DFT results

Calculations on an O atom (neighbours Ga at 1.86 Å (which has 5 O), Zn at 2.08 Å (5 O), In at 2.25 Å (5 O); 3.36 Å from the defect) at an O vacancy holding one H (charge -1; as H on metal; the missing O was bonded to 3 In and 1 Ga; nearest metals Zn at 1.4 Å, In at 1.8 Å, In at 2.3 Å, Ga at 3.0 Å and Ga at 3.5 Å) in low-density amorphous structure of InGaZnO4 at 5.53 grams per cubic centimetre with r²SCAN ΔSCF (remark: not checked against measurements; a learned potential made the glass; metals trap two of the electrons, and in HSE06 such forms are almost never as stable as charge +1; includes a lasting rearrangement of the glass; without the cell's charged background, about 0.2 eV higher per unit of positive charge) yield an O 1s core-level shift (CLS) from the mean O binding energy in the pristine film of -1.27 eV.